First-principles data

HSE predicts that the O-O pair (O_N–O_i) in β-trisilicon tetranitride (space group P6_3/m, #176) (remark: the host may rearrange around O_N(0)) has a pairing energy (energy cost of separating the pair) for neutral pair from neutral constituents of 3.84 eV.
HSE gives the Ge-Mn pair (Ge_Ga–Mn_Ga) in wurtzite gallium mononitride (remark: shallow levels aren't counted) a max. stable charge state of 2 e and a most negative thermodynamically stable charge state of 0 e.
r²SCAN predicts that a (0 0 1) slab of Zn2GeAs4 (space group Pnma, #62) (outermost layer 2 As, subsurface 2 Zn, from the bulk band edges) has a conduction band minimum below the vacuum level of 4.27 eV.
r2SCAN with HSE06 band edges gives a Cl dopant on an O site (Cl_O) in rubidium molybdenyl iodate (space group Pna2_1, #33) (4a site at x = 0.07, y = 0.16, z = 0.56, in equilibrium with the competing phases the host would decompose into) (remark: further charges may be stable) a formation energy with the Fermi level at midgap of 1.65 eV.
HSE gives the (001) surface of KAsOF4 (space group P21/c) (ending in 2 F over KF, from the bulk band edges) an ionization energy of 8.62 eV.
r²SCAN predicts that a (1 1 1) slab of IrCuZn2 (space group P4/mmm, #123) (outermost layer IrCuZn2, subsurface IrCuZn2) has a scalar surface stress ½ Tr f (positive if tensile) of 3.4 N/m.
r²SCAN predicts that a (1 0 0) slab of Cu3Au-type HfIr3 (outermost layer a half-occupied layer of Ir, subsurface HfIr) has a surface relaxation Δz of the outer Ir atoms (relative to the slab center, outward positive) of -0.24 Å.
HSE predicts that a (0 1 0) slab of YAsP4 (space group P2_1/m, #11) (outermost layer a half-occupied layer of YAs, subsurface P, from the bulk band edges) has a conduction band minimum below the vacuum level of 4.58 eV.
r²SCAN predicts that a (0 1 1) slab of scandium orthoarsenate (space group Cmcm, #63) (outermost layer 4 O, subsurface As, from the bulk band edges) has a conduction band minimum below the vacuum level of 4.70 eV.
r2SCAN+rVV10 predicts that the (110) surface of MgHgZn2Se4 (space group I-42m) (ending in Zn2Se2 over MgHgSe2, from the bulk band edges) has an ionization energy of 6.07 eV.
HSE gives a N dopant on a S site (N_S) in ordered MgSe0.2S0.8 (space group I4/mmm, #139) (Wyckoff position 4e at (0, 0, 0.3)) (remark: further charges may be stable) an ε(-1/+1) − Ev of 0.44 eV and an Ec − ε(-1/+1) of 3.07 eV.
r²SCAN predicts that a (1 1 0) slab of Mo3B2 (space group P4/mbm, #127) (outermost layer Mo, subsurface 2 Mo) has a vacuum work function of 4.79 eV.
r²SCAN gives the (10-10) surface of PbTaS2 (space group P63/mmc) (ending in half a plane of Pb2S4 over Ta) a scalar surface stress ½ Tr f (positive if tensile) of -0.4 N/m.
r2SCAN with HSE06 band edges gives Zr on La's site in LaCuS2 (space group P21/c) (remark: further charges may be stable) a number of unpaired electrons (q = +1) of 0.00 and a number of unpaired electrons (q = 0) of 1.
HSE predicts that a Se dopant on a Sb site (Se_Sb) in Ti2Pd2AlSb (space group I-42d, #122) (remark: further charges may be stable) has an ε(0/+1) − Ev of 0.85 eV and an Ec − ε(0/+1) of 0.02 eV.
HSE gives a (1 1 0) slab of thorium titanate (space group C2/c, #15) (outermost layer O, subsurface O and Ti, from the bulk band edges) an ionization energy of 8.65 eV.
r²SCAN predicts that a dilute C dopant on a Si site (C_Si) in NbSiAs (space group P4/nmm, #129) has a ΔH_sol at saturation of 3.05 eV and a change in volume on solute incorporation of -9.4 Å³ per solute atom.
r²SCAN gives a self-localized electron in MgHf2O5 (space group Cmcm, #63) a trapping energy E_trap of 0.32 eV, an Ec − Et of 1.22 eV and a lattice distortion energy of 0.90 eV.
r2SCAN with HSE06 band edges gives N on O's site in Y4GeO8 (space group Pnma) (site 4c at 0.4 0.25 0.31) an ε(+2/+3) − Ev of 0.62 eV, an Ec − ε(+2/+3) of 4.39 eV, an ε(+1/+2) − Ev of 1.02 eV, an Ec − ε(+1/+2) of 3.99 eV, an ε(0/+1) − Ev of 1.49 eV and an Ec − ε(0/+1) of 3.51 eV.
HSE gives the (111) surface of La3InTe6 (space group Cmc21) (ending in Te over In, from the bulk band edges) a conduction band minimum below the vacuum level of 3.72 eV.
r²SCAN gives a (0 0 1) slab of CaY2Cu3 (space group P4/mmm, #123) (outermost layer a half-occupied layer of Ca, subsurface Cu) a surface relaxation Δz of the outer Ca atoms (relative to the slab center, outward positive) of -0.33 Å.
r²SCAN gives Si on Al's site next to Zr on Al's site in alpha-Al2O3 (space group R-3c) (remark: some electrons of Si_Al–Zr_Al(-3) may be the host's own; some electrons of Si_Al–Zr_Al(-4) may be the host's own) an ε(-4/-3) − Ev of 7.02 eV.
r²SCAN gives a random solid solution of GaxIn1−xTaO4 (x = 0.25) (space group P2/c, #13) a ΔHf of -2.64 eV per atom.
r2SCAN with HSE06 band edges predicts that a N dopant on an O site (N_O) in tetragonal dizinc titanate (Wyckoff 8d, x = 0.02, y = 0.26, z = 0.25) has a zero-phonon line for electron capture in charge state 0 of 2.57 eV, a relaxation energy for electron capture in charge state 0 of 0.94 eV, a mean phonon energy ħω for electron capture at q = 0 of 61 meV, a lower bound on the Huang–Rhys factor S for electron capture in charge state 0 of 15.5, a classical energy barrier to non-radiative electron capture by the defect in charge state 0 of 0.71 eV and a PL peak position for radiative electron capture by the 0 charge state of 1.63 eV.
r2SCAN+rVV10 with HSE06 band edges predicts that a H vacancy (V_H) in C19H9F6O3P (space group R-3c, #167) (18e site (0.41, 0, 0.25), in equilibrium with the decomposition products of the host) (remark: further charges may be stable) has a formation energy with the Fermi level at midgap of 2.36 eV.
r²SCAN gives a random solid solution of SrZnAsxSb1−xF (x = 0.733) (space group P4/nmm, #129) a ΔHf of -2.07 eV per atom.
r²SCAN gives a (1 1 0) slab of ZnInON (space group Pmc2_1, #26) (outermost layer ZnInON, subsurface ZnInON) an energy of filled surface states above the top of the valence band of 0.22 eV and a scalar surface stress ½ Tr f (positive if tensile) of -1.0 N/m.
HSE gives the F-vacancy pair (F_O–V_Hf) in m-hafnium(IV) oxide (remark: the host may rearrange around F_O–v_Hf(-1)) a metastable ε(-2/-1) − Ev of 1.91 eV and a metastable Ec − ε(-2/-1) of 3.77 eV.
DD-RSH-CAM gives an O self-interstitial (O_i) in β-thallium(I) tellurite an ε(-1/0) − Ev of 1.70 eV, an Ec − ε(-1/0) of 1.84 eV, an ε(-2/-1) − Ev of 2.11 eV and an Ec − ε(-2/-1) of 1.44 eV.
r²SCAN gives the (103) surface of LuCu2Si2 (space group I4/mmm) (ending in Cu over Si) a scalar surface stress ½ Tr f (positive if tensile) of 0.9 N/m.
DD-RSH-CAM predicts that an O vacancy (V_O) in ScIn(BO3)2 (space group R-3, #148) (remark: further charges may be stable) has an ε(0/+2) − Ev of 4.29 eV, an Ec − ε(0/+2) of 3.36 eV, an ε(-2/0) − Ev of 6.77 eV and an Ec − ε(-2/0) of 0.87 eV.
r²SCAN gives Au interstitial migration in rock-salt magnesium monoxide (q=+1) (remark: this method missed its lab check) a barrier to long-range migration in 3D of 0.41 eV.